Computed values

| Formula | Space group | System | Theory | Result |
|---|---|---|---|---|
| Ti2SnN | R3m | (11-20) surface, 4.6 Å film | PBEsol | electronic density of states near the Fermi level (within about 0.2 eV) 0.731 states/eV per atom |
| Mo₂TiZrSi₄ | Pmm2 | Oᵢ (q = 0) center, 32-atom cell | optPBE-vdW | electronic density of states near the Fermi level (within about 0.4 eV) 0.652 states/eV per atom |
| Ga₃Al₃S₆Te₂Se | Cm | - | PBEsol | E_f -0.69 eV per atom |
| Sn₆Ru₄Sc(100) surface | I4̄2m | 10.2 Å film | PBEsol | γ_surf 1.71 J/m^2 |
| BiAgF₄(100) surface | I4₁md | 11.5 Å film | LDA | ionisation energy 5.90 eV |
| NaAuC2 | P4/mmm | (110) surface, 13.1 Å film | r²SCAN | calculated bandgap 1.53 eV |
| Ti₃Ca₂O₈(110) surface | C2/m | 15.7 Å film | r²SCAN | ionisation energy 6.32 eV |
| BaNi2SnSb | P4/nmm | (100) surface, 4.5 Å film | BEEF-vdW | electron work function 3.62 eV |